Relaxed structures from a DFT study of interstitial B at the metastable form of the coincidence interface of C54 TiSi2(001) with N-terminated wurtzite AlN(000-1)

They can include metastable forms and reference structures, such as a clean host or a free molecule. Learned potentials proposed many of the starting structures, and made any amorphous part.

A slab (Al36BN36Si54Ti27, net moment 2 μB), relaxed in r2SCAN with the first 30 atoms held:
154
Lattice="9.5153 0 0 4.7153 8.2648 0 0 0 36.88" pbc="T T F"
N 11.171 5.067 13.536
N 3.264 2.288 13.556
N 4.846 5.055 13.551
N 8.016 5.071 13.63
N 9.573 7.799 13.648
N 6.41 7.801 13.685
N 6.425 2.31 13.767
N 9.617 2.317 13.761
N 12.746 7.788 13.779
Al 3.284 0.491 14.213
Al 4.761 3.267 14.203
Al 11.278 3.281 14.186
Al 6.401 5.943 14.205
Al 12.765 5.861 14.19
Al 9.617 5.959 14.163
Al 6.406 0.45 14.312
Al 9.639 0.461 14.348
Al 8.016 3.275 14.295
Si 3.304 4.128 16.388
Si 3.281 1.24 16.669
Si 5.774 5.519 16.674
Si 10.285 5.495 16.679
Si 0.882 0.023 16.814
Si 5.889 0.046 16.786
Ti 5.778 2.685 16.751
Ti 10.445 2.698 16.806
Si 8.1 3.957 16.783
Ti 8.064 6.863 16.813
Ti 12.829 6.898 16.798
Si 8.169 1.311 16.921
B 7.981 1.409 6.086
N 9.254 0.679 6.311
N 6.661 0.651 6.373
N 7.97 2.936 6.373
N 3.298 0.484 6.494
N 6.42 5.951 6.498
N 9.598 5.974 6.514
N 11.198 3.241 6.573
N 4.78 3.264 6.611
N 12.753 5.966 6.572
Al 7.949 4.978 6.78
Al 6.491 7.765 6.783
Al 9.618 7.905 6.78
Al 3.196 2.284 6.858
Al 11.242 5.023 6.891
Al 4.818 5.126 6.858
Al 6.306 2.374 7.039
Al 9.706 2.375 6.971
Al 12.738 7.693 6.969
N 8.038 5.001 8.743
N 6.357 7.84 8.74
N 9.639 7.812 8.743
N 3.285 2.308 8.858
N 6.423 2.306 8.905
N 9.593 2.288 8.874
N 4.838 5.032 8.858
N 11.159 5.069 8.868
N 12.753 7.832 8.872
Al 3.279 0.454 9.182
Al 6.431 5.979 9.177
Al 11.192 3.223 9.256
Al 9.588 5.979 9.273
Al 12.763 5.978 9.256
Al 6.463 0.463 9.361
Al 9.615 0.468 9.352
Al 4.835 3.228 9.353
Al 8.03 3.208 9.357
N 3.279 0.44 11.169
N 11.183 3.212 11.213
N 6.444 5.989 11.163
N 9.572 5.992 11.196
N 12.771 5.994 11.212
N 6.455 0.468 11.296
N 9.622 0.466 11.296
N 4.862 3.213 11.258
N 8.022 3.217 11.291
Al 3.259 2.281 11.648
Al 4.852 5.071 11.644
Al 11.177 5.062 11.623
Al 8.003 5.074 11.704
Al 6.425 7.8 11.725
Al 9.564 7.809 11.717
Al 6.429 2.307 11.775
Al 9.625 2.306 11.765
Al 12.758 7.794 11.775
Si 4.47 3.388 18.814
Ti 11.666 4.774 18.779
Ti 4.54 0.639 18.87
Si 2.23 2.041 18.873
Si 6.93 2.029 18.921
Si 9.27 3.377 18.927
Ti 6.906 4.779 18.888
Si 4.564 6.165 18.872
Si 9.326 6.169 18.887
Si 6.84 7.519 18.906
Si 11.614 7.512 18.918
Ti 9.31 0.637 19.023
Ti 6.937 0.631 21.047
Ti 2.162 0.653 21.033
Si 4.573 2.059 21
Si 2.113 3.393 20.999
Si 6.881 3.383 21.04
Ti 4.535 4.761 21.012
Ti 9.28 4.788 21.042
Si 11.706 6.133 21.004
Si 6.937 6.169 21.044
Si 9.233 7.529 21.026
Si 9.323 2.056 21.078
Si 4.486 7.474 21.078
Si 5.692 1.333 23.127
Ti 10.463 6.822 23.135
Si 0.948 1.316 23.163
Ti 3.348 2.719 23.156
Ti 8.107 2.723 23.186
Si 5.76 4.11 23.157
Si 10.526 4.099 23.152
Si 3.307 5.435 23.16
Si 8.055 5.442 23.181
Ti 5.71 6.828 23.19
Si 8.098 8.234 23.153
Si 12.864 8.227 23.178
Si 10.451 8.241 25.212
Si 3.305 1.325 25.279
Si 8.071 1.333 25.327
Ti 5.716 2.702 25.274
Ti 10.48 2.702 25.283
Si 3.373 4.114 25.339
Si 5.724 5.405 25.325
Si 10.479 5.441 25.297
Ti 12.877 6.827 25.296
Ti 8.083 6.856 25.305
Si 5.694 8.256 25.292
Si 8.128 4.101 25.365
Si 11.595 7.633 27.272
Ti 4.482 0.559 27.38
Si 6.788 1.91 27.413
Si 9.425 3.441 27.402
Si 9.374 6.16 27.429
Si 6.776 7.619 27.442
Ti 9.251 0.655 27.498
Si 2.173 1.939 27.464
Si 4.52 3.296 27.45
Si 4.732 6.171 27.457
Ti 6.96 4.775 27.57
Ti 11.724 4.907 27.558
Si 8.073 2.618 29.186
Si 7.959 6.73 29.316
Si 12.968 6.994 29.298
Si 4.645 2.032 29.538
Si 2.274 3.164 29.547
Ti 4.578 4.623 29.544
Ti 10.42 7.475 29.466
Ti 9.405 4.702 29.573
Si 11.719 5.355 30.389

A slab (Al36BN36Si54Ti27, net moment 5 μB), relaxed in r2SCAN with the first 30 atoms held:
154
Lattice="9.5153 0 0 4.7153 8.2648 0 0 0 36.88" pbc="T T F"
N 11.171 5.067 13.536
N 3.264 2.288 13.556
N 4.846 5.055 13.551
N 8.016 5.071 13.63
N 9.573 7.799 13.648
N 6.41 7.801 13.685
N 6.425 2.31 13.767
N 9.617 2.317 13.761
N 12.746 7.788 13.779
Al 3.284 0.491 14.213
Al 4.761 3.267 14.203
Al 11.278 3.281 14.186
Al 6.401 5.943 14.205
Al 12.765 5.861 14.19
Al 9.617 5.959 14.163
Al 6.406 0.45 14.312
Al 9.639 0.461 14.348
Al 8.016 3.275 14.295
Si 3.304 4.128 16.388
Si 3.281 1.24 16.669
Si 5.774 5.519 16.674
Si 10.285 5.495 16.679
Si 0.882 0.023 16.814
Si 5.889 0.046 16.786
Ti 5.778 2.685 16.751
Ti 10.445 2.698 16.806
Si 8.1 3.957 16.783
Ti 8.064 6.863 16.813
Ti 12.829 6.898 16.798
Si 8.169 1.311 16.921
N 3.279 0.467 6.528
N 8.025 3.222 6.499
N 12.767 5.977 6.545
N 6.453 0.467 6.554
N 9.625 0.472 6.556
N 4.849 3.221 6.575
N 11.195 3.221 6.565
N 6.425 5.976 6.559
N 9.597 5.974 6.576
Al 3.224 2.261 6.864
Al 6.496 2.332 6.88
Al 9.593 2.357 6.858
Al 7.981 5.006 6.864
Al 11.238 5.038 6.868
Al 4.816 5.104 6.871
Al 6.461 7.811 6.862
Al 9.531 7.845 6.881
Al 12.757 7.755 6.882
N 3.282 2.315 8.842
N 6.426 2.283 8.828
N 9.604 2.274 8.834
N 4.852 5.033 8.841
N 8.019 5.063 8.834
N 11.157 5.061 8.846
N 6.375 7.817 8.83
N 9.612 7.805 8.83
N 12.752 7.849 8.829
Al 3.274 0.463 9.232
Al 11.184 3.213 9.248
Al 12.764 5.986 9.218
Al 6.458 0.47 9.344
Al 9.615 0.472 9.348
Al 4.858 3.212 9.316
Al 8.025 3.212 9.265
Al 6.425 5.982 9.274
Al 9.59 5.979 9.312
N 3.276 0.451 11.196
N 4.869 3.21 11.234
N 11.181 3.212 11.204
N 6.431 5.987 11.212
N 9.584 5.987 11.224
N 12.771 5.998 11.188
N 6.461 0.472 11.289
N 9.614 0.469 11.295
N 8.02 3.212 11.253
Al 11.184 5.06 11.629
Al 3.262 2.29 11.652
Al 4.842 5.064 11.651
Al 8.007 5.061 11.695
Al 6.417 7.808 11.734
Al 9.57 7.812 11.714
Al 6.439 2.308 11.765
Al 9.616 2.31 11.754
Al 12.756 7.797 11.775
Si 4.469 3.388 18.817
Ti 11.665 4.774 18.781
Ti 4.54 0.64 18.871
Si 2.23 2.042 18.875
Si 6.929 2.031 18.92
Si 9.269 3.378 18.927
Ti 6.906 4.779 18.886
Si 4.563 6.162 18.871
Si 9.327 6.168 18.888
Si 6.843 7.519 18.906
Si 11.614 7.512 18.918
Ti 9.311 0.637 19.021
Ti 6.936 0.633 21.047
Ti 2.164 0.651 21.033
Si 4.576 2.059 21.004
Si 2.111 3.397 21.004
Si 6.881 3.386 21.035
Ti 4.533 4.763 21.016
Ti 9.281 4.786 21.046
Si 11.703 6.133 21.008
Si 6.939 6.165 21.039
Si 9.236 7.526 21.029
Si 9.327 2.052 21.075
Si 4.484 7.476 21.071
Si 5.695 1.326 23.139
Ti 10.467 6.826 23.144
Si 0.956 1.316 23.169
Ti 3.348 2.722 23.157
Ti 8.109 2.723 23.169
Si 5.754 4.097 23.158
Si 10.524 4.109 23.168
Si 3.307 5.441 23.173
Si 8.058 5.448 23.185
Ti 5.711 6.828 23.172
Si 8.106 8.232 23.156
Si 12.866 8.227 23.174
Si 10.472 8.233 25.239
Si 3.32 1.327 25.275
Si 8.076 1.322 25.281
Ti 5.727 2.694 25.294
Ti 10.483 2.699 25.295
Si 3.35 4.103 25.349
Si 8.139 4.099 25.335
Si 5.695 5.411 25.287
Si 10.462 5.461 25.334
Ti 12.85 6.849 25.321
Ti 8.075 6.859 25.323
Si 5.719 8.236 25.279
Ti 4.519 0.578 27.363
Ti 9.284 0.638 27.411
Si 4.507 3.304 27.442
Si 9.281 3.331 27.426
Si 4.677 6.183 27.436
Si 11.587 7.706 27.37
Si 2.181 1.907 27.454
Si 6.954 1.998 27.487
Ti 6.904 4.79 27.497
Si 9.306 6.125 27.47
Si 6.773 7.596 27.487
Ti 11.705 4.898 27.554
Si 12.889 6.946 29.346
Si 4.677 1.994 29.519
Si 2.346 3.12 29.538
Si 7.774 6.625 29.47
Ti 10.287 7.327 29.501
Ti 9.247 4.544 29.57
Ti 4.654 4.657 29.555
Si 6.914 2.993 29.719
B 6.909 4.916 29.825
Si 11.628 5.272 30.385

A slab (Al36BN36Si54Ti27, net moment 5 μB), relaxed in r2SCAN with the first 30 atoms held:
154
Lattice="9.5153 0 0 4.7153 8.2648 0 0 0 36.88" pbc="T T F"
N 11.171 5.067 13.536
N 3.264 2.288 13.556
N 4.846 5.055 13.551
N 8.016 5.071 13.63
N 9.573 7.799 13.648
N 6.41 7.801 13.685
N 6.425 2.31 13.767
N 9.617 2.317 13.761
N 12.746 7.788 13.779
Al 3.284 0.491 14.213
Al 4.761 3.267 14.203
Al 11.278 3.281 14.186
Al 6.401 5.943 14.205
Al 12.765 5.861 14.19
Al 9.617 5.959 14.163
Al 6.406 0.45 14.312
Al 9.639 0.461 14.348
Al 8.016 3.275 14.295
Si 3.304 4.128 16.388
Si 3.281 1.24 16.669
Si 5.774 5.519 16.674
Si 10.285 5.495 16.679
Si 0.882 0.023 16.814
Si 5.889 0.046 16.786
Ti 5.778 2.685 16.751
Ti 10.445 2.698 16.806
Si 8.1 3.957 16.783
Ti 8.064 6.863 16.813
Ti 12.829 6.898 16.798
Si 8.169 1.311 16.921
N 3.279 0.467 6.53
N 8.025 3.222 6.501
N 12.767 5.977 6.547
N 6.453 0.467 6.555
N 9.625 0.471 6.556
N 4.849 3.221 6.576
N 11.195 3.221 6.565
N 6.425 5.976 6.559
N 9.597 5.973 6.578
Al 3.226 2.259 6.866
Al 6.496 2.332 6.88
Al 9.591 2.356 6.86
Al 7.978 5.007 6.864
Al 11.238 5.04 6.869
Al 4.819 5.106 6.87
Al 6.461 7.807 6.862
Al 9.531 7.844 6.882
Al 12.757 7.754 6.883
N 3.281 2.315 8.842
N 6.425 2.283 8.829
N 9.605 2.274 8.834
N 4.85 5.032 8.842
N 8.02 5.062 8.836
N 11.156 5.059 8.846
N 6.374 7.818 8.831
N 9.612 7.804 8.831
N 12.752 7.849 8.829
Al 3.273 0.463 9.231
Al 12.765 5.985 9.218
Al 6.458 0.469 9.345
Al 9.616 0.472 9.349
Al 4.858 3.212 9.317
Al 8.025 3.212 9.264
Al 11.183 3.213 9.253
Al 6.425 5.982 9.269
Al 9.59 5.978 9.312
N 3.276 0.451 11.196
N 4.869 3.21 11.234
N 11.181 3.212 11.206
N 6.431 5.987 11.211
N 9.585 5.987 11.224
N 12.77 5.998 11.188
N 6.461 0.472 11.289
N 9.614 0.469 11.295
N 8.021 3.211 11.253
Al 4.843 5.064 11.65
Al 11.184 5.06 11.63
Al 3.263 2.289 11.653
Al 8.006 5.061 11.694
Al 6.417 7.807 11.733
Al 9.57 7.812 11.714
Al 6.439 2.308 11.765
Al 9.615 2.309 11.755
Al 12.756 7.797 11.775
Si 4.469 3.387 18.813
Ti 11.666 4.774 18.78
Ti 4.541 0.64 18.87
Si 2.231 2.043 18.876
Si 6.93 2.031 18.921
Si 9.269 3.379 18.928
Ti 6.905 4.78 18.888
Si 4.564 6.167 18.869
Si 9.326 6.169 18.888
Si 6.841 7.521 18.905
Si 11.616 7.514 18.916
Ti 9.311 0.64 19.021
Ti 6.933 0.634 21.044
Ti 2.16 0.653 21.036
Si 4.573 2.061 21.002
Si 2.11 3.396 21.003
Si 6.884 3.384 21.039
Ti 4.535 4.762 21.006
Ti 9.28 4.789 21.044
Si 11.703 6.135 21.002
Si 6.938 6.171 21.043
Si 9.232 7.528 21.027
Si 9.323 2.058 21.081
Si 4.483 7.474 21.071
Si 5.692 1.33 23.133
Si 5.752 4.101 23.149
Si 3.306 5.436 23.148
Ti 10.466 6.829 23.136
Si 0.947 1.318 23.173
Ti 3.344 2.72 23.158
Ti 8.109 2.725 23.189
Si 10.525 4.112 23.167
Si 8.056 5.449 23.18
Ti 5.709 6.836 23.183
Si 8.106 8.238 23.155
Si 12.869 8.238 23.164
Si 10.465 8.241 25.221
Si 3.304 1.329 25.28
Si 8.085 1.325 25.337
Ti 5.723 2.702 25.278
Ti 10.484 2.708 25.293
Si 3.348 4.107 25.33
Si 5.77 5.419 25.286
Si 10.437 5.474 25.326
Ti 12.853 6.835 25.266
Ti 8.075 6.861 25.311
Si 5.691 8.233 25.312
Si 8.131 4.095 25.363
Si 4.551 5.983 27.276
Si 11.618 7.647 27.302
Ti 4.513 0.607 27.38
Si 6.838 1.931 27.419
Si 4.532 3.305 27.449
Si 9.412 3.469 27.41
Ti 9.292 0.617 27.53
Si 2.193 1.999 27.487
Si 9.255 6.213 27.485
Si 6.868 7.748 27.452
Ti 6.917 4.773 27.563
Ti 11.69 4.909 27.557
B 5.643 6.799 28.835
Si 8.16 2.58 29.202
Si 13.073 7.094 29.309
Si 4.63 2.099 29.539
Ti 4.612 4.72 29.531
Si 7.628 6.548 29.489
Ti 10.342 7.441 29.456
Si 2.292 3.202 29.586
Ti 9.404 4.749 29.588
Si 11.773 5.415 30.369

A slab (Al36BN36Si54Ti27, net moment 5 μB), relaxed in r2SCAN with the first 30 atoms held:
154
Lattice="9.5153 0 0 4.7153 8.2648 0 0 0 36.88" pbc="T T F"
N 11.171 5.067 13.536
N 3.264 2.288 13.556
N 4.846 5.055 13.551
N 8.016 5.071 13.63
N 9.573 7.799 13.648
N 6.41 7.801 13.685
N 6.425 2.31 13.767
N 9.617 2.317 13.761
N 12.746 7.788 13.779
Al 3.284 0.491 14.213
Al 4.761 3.267 14.203
Al 11.278 3.281 14.186
Al 6.401 5.943 14.205
Al 12.765 5.861 14.19
Al 9.617 5.959 14.163
Al 6.406 0.45 14.312
Al 9.639 0.461 14.348
Al 8.016 3.275 14.295
Si 3.304 4.128 16.388
Si 3.281 1.24 16.669
Si 5.774 5.519 16.674
Si 10.285 5.495 16.679
Si 0.882 0.023 16.814
Si 5.889 0.046 16.786
Ti 5.778 2.685 16.751
Ti 10.445 2.698 16.806
Si 8.1 3.957 16.783
Ti 8.064 6.863 16.813
Ti 12.829 6.898 16.798
Si 8.169 1.311 16.921
N 3.279 0.467 6.529
N 8.025 3.222 6.5
N 12.767 5.977 6.546
N 6.453 0.467 6.555
N 9.625 0.471 6.556
N 4.849 3.221 6.576
N 11.194 3.221 6.564
N 6.425 5.976 6.559
N 9.597 5.973 6.577
Al 3.226 2.26 6.865
Al 6.496 2.332 6.88
Al 9.591 2.356 6.859
Al 7.979 5.006 6.864
Al 11.238 5.04 6.869
Al 4.817 5.105 6.87
Al 6.461 7.808 6.862
Al 9.531 7.844 6.881
Al 12.756 7.755 6.882
N 3.281 2.315 8.841
N 6.425 2.283 8.828
N 9.604 2.274 8.834
N 4.851 5.032 8.841
N 8.02 5.063 8.835
N 11.156 5.059 8.845
N 6.374 7.818 8.83
N 9.612 7.805 8.83
N 12.752 7.849 8.829
Al 3.273 0.463 9.231
Al 12.764 5.985 9.218
Al 6.458 0.469 9.345
Al 9.615 0.472 9.348
Al 4.858 3.212 9.316
Al 8.025 3.212 9.264
Al 11.183 3.213 9.252
Al 6.425 5.982 9.271
Al 9.59 5.978 9.311
N 3.276 0.451 11.196
N 4.869 3.21 11.234
N 11.181 3.212 11.206
N 6.431 5.987 11.211
N 9.585 5.987 11.224
N 12.77 5.998 11.188
N 6.461 0.472 11.289
N 9.614 0.469 11.295
N 8.021 3.211 11.253
Al 11.184 5.06 11.63
Al 3.262 2.289 11.653
Al 4.843 5.064 11.65
Al 8.006 5.061 11.694
Al 6.417 7.807 11.733
Al 9.57 7.811 11.714
Al 6.439 2.308 11.765
Al 9.615 2.31 11.755
Al 12.756 7.797 11.775
Si 4.468 3.385 18.816
Ti 11.666 4.775 18.782
Ti 4.539 0.639 18.873
Si 2.229 2.04 18.877
Si 6.928 2.028 18.92
Si 9.269 3.377 18.925
Ti 6.905 4.777 18.885
Si 4.562 6.164 18.872
Si 9.327 6.17 18.888
Si 6.842 7.522 18.904
Si 11.613 7.513 18.92
Ti 9.31 0.636 19.02
Ti 2.164 0.648 21.035
Si 4.578 2.055 21.011
Si 2.116 3.395 20.999
Si 6.872 3.386 21.036
Ti 4.529 4.761 21.011
Ti 9.278 4.784 21.039
Si 11.693 6.136 21.012
Si 6.924 6.168 21.03
Si 9.236 7.518 21.034
Ti 6.932 0.636 21.051
Si 9.324 2.056 21.07
Si 4.478 7.475 21.069
Si 0.947 1.317 23.166
Si 5.679 1.308 23.159
Ti 3.346 2.709 23.16
Ti 8.092 2.703 23.163
Si 5.747 4.102 23.157
Si 10.52 4.088 23.152
Si 3.291 5.43 23.155
Si 8.052 5.469 23.154
Ti 5.703 6.834 23.169
Ti 10.466 6.832 23.166
Si 8.113 8.231 23.168
Si 12.867 8.235 23.172
Si 8.112 4.125 25.241
Si 1.007 0 25.291
Si 3.336 1.297 25.308
Si 8.062 1.316 25.308
Ti 5.73 2.7 25.308
Ti 10.519 2.697 25.302
Si 3.367 4.097 25.343
Si 5.654 5.441 25.299
Si 10.477 5.417 25.307
Ti 8.066 6.841 25.317
Ti 12.879 6.834 25.288
Si 10.489 8.215 25.317
Si 9.197 3.365 27.301
Ti 6.949 4.849 27.403
Si 9.362 6.086 27.442
Si 11.657 7.32 27.36
Ti 4.565 0.594 27.52
Ti 9.227 0.655 27.485
Si 2.242 1.847 27.48
Si 6.967 2.178 27.483
Si 4.559 3.451 27.457
Si 4.622 6.174 27.486
Si 6.744 7.614 27.477
Ti 11.589 4.659 27.581
B 6.843 0.571 28.617
Si 8.136 6.978 29.302
Si 10.416 2.533 29.368
Si 5.825 3.883 29.51
Ti 8.738 4.514 29.468
Ti 3.487 2.777 29.603
Si 3.605 5.497 29.602
Ti 10.665 6.933 29.6
Si 5.536 1.292 29.935
Si 11.162 4.509 30.406

A slab (Al36N36Si54Ti27, net moment 5 μB), relaxed in r2SCAN with the first 30 atoms held:
153
Lattice="9.5153 0 0 4.7153 8.2648 0 0 0 36.88" pbc="T T F"
N 11.171 5.067 13.536
N 3.264 2.288 13.556
N 4.846 5.055 13.551
N 8.016 5.071 13.63
N 9.573 7.799 13.648
N 6.41 7.801 13.685
N 6.425 2.31 13.767
N 9.617 2.317 13.761
N 12.746 7.788 13.779
Al 3.284 0.491 14.213
Al 4.761 3.267 14.203
Al 11.278 3.281 14.186
Al 6.401 5.943 14.205
Al 12.765 5.861 14.19
Al 9.617 5.959 14.163
Al 6.406 0.45 14.312
Al 9.639 0.461 14.348
Al 8.016 3.275 14.295
Si 3.304 4.128 16.388
Si 3.281 1.24 16.669
Si 5.774 5.519 16.674
Si 10.285 5.495 16.679
Si 0.882 0.023 16.814
Si 5.889 0.046 16.786
Ti 5.778 2.685 16.751
Ti 10.445 2.698 16.806
Si 8.1 3.957 16.783
Ti 8.064 6.863 16.813
Ti 12.829 6.898 16.798
Si 8.169 1.311 16.921
N 3.279 0.467 6.528
N 8.025 3.222 6.5
N 12.767 5.977 6.545
N 6.453 0.467 6.555
N 9.625 0.472 6.556
N 4.849 3.221 6.576
N 11.195 3.221 6.565
N 6.425 5.976 6.559
N 9.597 5.974 6.577
Al 3.224 2.26 6.865
Al 6.496 2.332 6.88
Al 9.592 2.357 6.859
Al 7.981 5.005 6.865
Al 11.238 5.038 6.868
Al 4.815 5.104 6.871
Al 6.461 7.811 6.863
Al 9.531 7.845 6.881
Al 12.756 7.755 6.882
N 3.282 2.315 8.842
N 6.425 2.283 8.828
N 9.604 2.273 8.834
N 4.852 5.033 8.841
N 8.018 5.063 8.835
N 11.156 5.06 8.846
N 6.374 7.817 8.83
N 9.612 7.805 8.83
N 12.752 7.849 8.829
Al 3.274 0.463 9.231
Al 11.183 3.213 9.249
Al 12.764 5.986 9.218
Al 6.458 0.47 9.344
Al 9.615 0.472 9.348
Al 4.858 3.211 9.316
Al 8.025 3.212 9.264
Al 6.425 5.982 9.275
Al 9.59 5.979 9.311
N 3.276 0.451 11.196
N 4.869 3.21 11.234
N 11.181 3.212 11.205
N 6.431 5.987 11.213
N 9.584 5.987 11.224
N 12.771 5.998 11.188
N 6.461 0.472 11.289
N 9.614 0.469 11.295
N 8.021 3.212 11.253
Al 11.184 5.06 11.629
Al 3.262 2.29 11.652
Al 4.843 5.064 11.651
Al 8.007 5.061 11.695
Al 6.417 7.808 11.734
Al 9.57 7.812 11.714
Al 6.439 2.308 11.765
Al 9.615 2.31 11.755
Al 12.756 7.797 11.775
Si 4.469 3.386 18.816
Ti 11.666 4.776 18.784
Ti 4.54 0.64 18.873
Si 2.229 2.041 18.876
Si 6.928 2.028 18.919
Si 9.27 3.378 18.924
Ti 6.906 4.777 18.883
Si 4.561 6.163 18.871
Si 9.327 6.17 18.888
Si 6.843 7.522 18.904
Si 11.613 7.513 18.921
Ti 9.31 0.636 19.02
Ti 2.167 0.649 21.035
Ti 6.933 0.637 21.05
Si 4.582 2.053 21.013
Si 2.116 3.395 21
Si 6.874 3.389 21.034
Ti 4.529 4.762 21.012
Ti 9.279 4.784 21.04
Si 11.693 6.138 21.016
Si 6.929 6.167 21.027
Si 9.239 7.519 21.036
Si 9.324 2.054 21.068
Si 4.479 7.479 21.068
Si 0.949 1.323 23.164
Si 5.685 1.309 23.165
Ti 3.35 2.711 23.157
Ti 8.094 2.71 23.156
Si 5.748 4.099 23.161
Si 10.518 4.09 23.158
Si 3.297 5.432 23.16
Si 8.055 5.471 23.154
Ti 5.707 6.832 23.159
Ti 10.47 6.836 23.173
Si 8.118 8.234 23.166
Si 12.868 8.236 23.171
Si 8.11 4.13 25.24
Si 3.351 1.304 25.306
Si 8.061 1.309 25.286
Ti 5.74 2.699 25.323
Ti 10.502 2.694 25.313
Si 3.368 4.099 25.34
Si 5.657 5.446 25.296
Si 10.497 5.433 25.316
Ti 8.076 6.848 25.317
Ti 12.867 6.836 25.292
Si 5.724 8.253 25.265
Si 10.491 8.222 25.356
Si 9.136 3.348 27.305
Ti 9.273 0.671 27.424
Si 4.581 3.469 27.443
Ti 6.957 4.891 27.395
Si 9.406 6.11 27.44
Si 11.693 7.498 27.418
Ti 4.506 0.593 27.53
Si 2.247 1.851 27.471
Si 4.609 6.195 27.477
Si 6.732 7.616 27.453
Si 6.942 2.074 27.581
Ti 11.589 4.648 27.56
Si 10.446 2.565 29.346
Si 8.123 6.942 29.272
Si 5.867 3.831 29.506
Ti 8.732 4.508 29.459
Si 5.917 1.382 29.64
Ti 3.503 2.797 29.571
Si 3.594 5.523 29.571
Ti 10.683 6.983 29.602
Si 11.167 4.546 30.364

A slab (Al36BN36Si54Ti27, net moment 5 μB), relaxed in r2SCAN with the first 30 atoms held:
154
Lattice="9.5153 0 0 4.7153 8.2648 0 0 0 36.88" pbc="T T F"
N 11.171 5.067 13.536
N 3.264 2.288 13.556
N 4.846 5.055 13.551
N 8.016 5.071 13.63
N 9.573 7.799 13.648
N 6.41 7.801 13.685
N 6.425 2.31 13.767
N 9.617 2.317 13.761
N 12.746 7.788 13.779
Al 3.284 0.491 14.213
Al 4.761 3.267 14.203
Al 11.278 3.281 14.186
Al 6.401 5.943 14.205
Al 12.765 5.861 14.19
Al 9.617 5.959 14.163
Al 6.406 0.45 14.312
Al 9.639 0.461 14.348
Al 8.016 3.275 14.295
Si 3.304 4.128 16.388
Si 3.281 1.24 16.669
Si 5.774 5.519 16.674
Si 10.285 5.495 16.679
Si 0.882 0.023 16.814
Si 5.889 0.046 16.786
Ti 5.778 2.685 16.751
Ti 10.445 2.698 16.806
Si 8.1 3.957 16.783
Ti 8.064 6.863 16.813
Ti 12.829 6.898 16.798
Si 8.169 1.311 16.921
N 3.279 0.467 6.53
N 8.024 3.222 6.5
N 12.767 5.977 6.547
N 6.453 0.467 6.555
N 9.625 0.471 6.556
N 4.849 3.221 6.576
N 11.194 3.221 6.564
N 6.425 5.976 6.559
N 9.597 5.973 6.578
Al 3.225 2.26 6.865
Al 6.496 2.332 6.88
Al 9.592 2.357 6.859
Al 7.98 5.006 6.864
Al 11.238 5.039 6.869
Al 4.817 5.105 6.871
Al 6.461 7.809 6.862
Al 9.531 7.844 6.882
Al 12.756 7.755 6.882
N 3.281 2.315 8.842
N 6.425 2.283 8.828
N 9.604 2.273 8.834
N 4.851 5.032 8.841
N 8.019 5.063 8.835
N 11.156 5.059 8.845
N 6.374 7.817 8.831
N 9.612 7.805 8.83
N 12.752 7.849 8.829
Al 3.274 0.463 9.231
Al 12.764 5.986 9.217
Al 6.458 0.47 9.345
Al 9.615 0.472 9.348
Al 4.858 3.212 9.316
Al 8.025 3.212 9.264
Al 11.183 3.213 9.251
Al 6.425 5.982 9.272
Al 9.59 5.978 9.311
N 3.276 0.451 11.196
N 4.869 3.21 11.234
N 11.181 3.212 11.205
N 6.431 5.987 11.212
N 9.585 5.987 11.224
N 12.77 5.998 11.188
N 6.461 0.472 11.289
N 9.614 0.469 11.295
N 8.021 3.211 11.253
Al 11.184 5.06 11.629
Al 3.262 2.289 11.652
Al 4.843 5.064 11.65
Al 8.007 5.061 11.694
Al 6.417 7.807 11.733
Al 9.57 7.812 11.714
Al 6.439 2.308 11.765
Al 9.615 2.31 11.755
Al 12.756 7.797 11.775
Si 4.471 3.388 18.816
Ti 11.667 4.774 18.779
Ti 4.54 0.64 18.871
Si 2.23 2.041 18.871
Si 6.93 2.029 18.922
Si 9.271 3.376 18.924
Ti 6.906 4.778 18.888
Si 4.563 6.163 18.872
Si 9.326 6.168 18.885
Si 6.841 7.521 18.902
Si 11.615 7.512 18.919
Ti 9.311 0.636 19.023
Ti 6.94 0.633 21.049
Ti 2.165 0.652 21.029
Si 4.577 2.058 21.003
Si 2.117 3.395 20.997
Si 6.88 3.383 21.04
Ti 4.534 4.761 21.016
Ti 9.282 4.788 21.036
Si 11.707 6.133 21.006
Si 6.93 6.173 21.037
Si 9.242 7.524 21.023
Si 9.326 2.057 21.073
Si 4.487 7.474 21.079
Si 5.696 1.332 23.136
Si 10.525 4.099 23.149
Ti 10.467 6.822 23.141
Si 8.105 8.23 23.148
Si 0.95 1.31 23.158
Ti 3.35 2.72 23.153
Ti 8.109 2.719 23.177
Si 5.755 4.107 23.165
Si 3.301 5.431 23.167
Si 8.057 5.462 23.157
Ti 5.708 6.824 23.19
Si 12.865 8.221 23.179
Si 3.322 1.31 25.25
Si 10.464 8.242 25.225
Si 8.088 1.328 25.318
Ti 5.72 2.702 25.297
Ti 10.487 2.701 25.265
Si 8.065 4.14 25.283
Si 5.7 5.406 25.336
Si 10.472 5.433 25.309
Ti 12.874 6.827 25.302
Ti 8.09 6.851 25.303
Si 5.717 8.258 25.297
Si 3.368 4.111 25.352
Si 9.32 3.578 27.274
Si 11.621 7.632 27.297
Ti 4.475 0.59 27.397
Si 6.83 1.883 27.423
Si 9.371 6.207 27.448
Ti 9.29 0.704 27.516
Si 2.148 1.838 27.474
Si 4.528 3.299 27.472
Si 4.716 6.186 27.476
Si 6.801 7.579 27.453
Ti 6.969 4.772 27.583
Ti 11.7 4.881 27.607
B 10.233 2.521 28.875
Si 8.146 2.564 29.238
Si 12.964 7.029 29.331
Si 7.949 6.688 29.36
Ti 10.401 7.537 29.473
Si 4.766 2.044 29.553
Ti 4.544 4.637 29.56
Ti 9.453 4.673 29.554
Si 2.386 3.224 29.694
Si 11.693 5.457 30.456
